Simulation summary

* Cd4CrPaO8 [R3m]: r²SCAN+U site-averaged Cr spin moment (incl. induced contributions) 3 μB